Computed values

DFT-r2SCAN gives F_O in orthorhombic Hf<sub>0.5</sub>Zr<sub>0.5</sub>O<sub>2</sub> between TiN(111) electrodes with 5.6 extra O per nm² (sheet concentration of 6.3×10¹³ cm⁻² in orthorhombic-phase Hf<sub>0.5</sub>Zr<sub>0.5</sub>O<sub>2</sub>, 3.8 Å from the electrode's outer atomic plane at interface 1, site with bonds to 2 Hf and 1 Zr) (remark: one site in one model; not checked against measurements) an E<sub>f</sub> at the electrode's E<sub>F</sub> (F<sub>2</sub> and O<sub>2</sub> molecule references) of 1.13 eV.
r²SCAN+rVV10 gives initially clean NiAl(110) after adsorption of 13.0 H atoms per nm² (periodic surface cell, 0.92 nm² in area) (remark: from a provisional projection) an average Ni-Al back-bond ICOHP before surface modification (bonds that stay intact, surface Ni that receives 2 added H) of -1.56 eV and a back-bond strength as mean ICOHP after modification, intact Ni–Al bonds of surface Ni bonded to 2 added H of -1.29 eV.
r²SCAN+rVV10 predicts that NH<sub>2</sub> adsorbed on low-cristobalite SiO<sub>2</sub>(101) with a surface Si–CH<sub>3</sub> density of 4.9 nm⁻² (molecular adsorption, coverage 0.61 nm⁻²) has a surface preparation energy (distortion to the adsorption geometry) of 0.02 eV, an adsorbate deformation energy of 0.01 eV, an interaction energy (E<sub>int</sub>) of the distorted fragments, adsorbate and surface of -0.32 eV, an E<sub>c</sub>^nl contribution to E<sub>ads</sub> of -0.12 eV, a zero-point vibrational energy difference upon adsorption of 0.07 eV and a highest harmonic wavenumber of the adsorbate of 3429 cm⁻¹.
r²SCAN+rVV10 predicts that the reaction Ca-O + H2O → Ca-OH + H-O of one molecule with one Ca-O bond in CaMgSi<sub>2</sub>O<sub>6</sub> in non-crystalline form (at one 2.24 Å bond picked for a low transition state, with the attacked Ca bonded to 5 O, and the leaving O to 1 Si, 1 Mg and 1 Ca at angles of 99° and 107° to the bond) (remark: not checked against measurements; a learned potential made the glass; other bonds change too; the search is unsure in glasses with a metal) has a pre-reactive complex energy relative to the separated reactants (free molecule and empty glass) of -0.84 eV.
r²SCAN+rVV10 gives wurtzite-type Al<sub>0.67</sub>Sc<sub>0.33</sub>N with boron substituted on 8.33% of the cation sites ((0001) film, +3% epitaxial strain, one Al<sub>28</sub>Sc<sub>16</sub>B<sub>4</sub>N<sub>48</sub> SQS supercell) a density of 3.324 g/cm³, an effective polar-mode frequency perpendicular to the c-axis of 576 cm⁻¹ and an ω<sub>eff</sub>,∥ of the polar phonons (∥ c) of 407 cm⁻¹.
HSE06 ΔSCF gives an N atom (bonded to 3 Si at 1.74 to 1.82 Å; 1.8 Å from the defect's centre; 1.8 Å into the amorphous Si3N4 from the interface at the N face (000-1) of Al0.25Ga0.75N) at a Si dangling bond (backed by three N) (charge 0; spin moment 1 μB; 1.0 Å into the amorphous Si3N4 from the interface at the N face (000-1) of Al0.25Ga0.75N) in a stack of Si3N4 on the polar faces of Al0.25Ga0.75N (remark: atoms' shifts narrowly missed their lab check; one small model of the interface; the mean of any spin-split line; includes this model's interface dipole) a N 1s BE shift (reference: mean line position inside defect-free Al<sub>0.25</sub>Ga<sub>0.75</sub>N) of 0.42 eV.
LAK on r²SCAN geometries predicts that a Ga atom (bonded to 4 O at 1.84 to 1.88 Å) in low-density a-InGaZnO<sub>4</sub> model with ρ = 5.53 g·cm⁻³ (non-defective cell, melt-quench realization 4) (remark: such values missed their lab check; a learned potential made the glass) has a ⁷¹Ga QCC (C_Q) of -13.0 MHz.
ωB97X-D3(BJ) predicts that gaseous SbCl2Br (name: bromodichloroantimony) has an ω<sub>harm</sub> (mode 1 of 6, numbered by increasing wavenumber) of 104 cm⁻¹, an ω<sub>harm</sub> (mode 2 of 6, numbered by increasing wavenumber) of 116 cm⁻¹, an ω<sub>harm</sub> (mode 3 of 6, numbered by increasing wavenumber) of 144 cm⁻¹, an ω<sub>harm</sub> (mode 4 of 6, numbered by increasing wavenumber) of 275 cm⁻¹, an ω<sub>harm</sub> (mode 5 of 6, numbered by increasing wavenumber) of 379 cm⁻¹ and an ω<sub>harm</sub> (mode 6 of 6, numbered by increasing wavenumber) of 394 cm⁻¹.